1. C on Si's site near the interface of nitrided SiO2 on the polar faces of 4H-SiC, 0.7 Å into the 4H-SiC from interface 1, the Si face, (0001), of 4H-SiC against nitrided SiO2, at a site bonded to 3 C + 1 N: HSE (remark: one site in one model; shallow levels aren't counted) equilibrium charge state for E$_{F}$ = E$_{VBM}$ of 4H-SiC 1 e, most stable charge state when E$_{F}$ lies at the CBM of 4H-SiC -2 e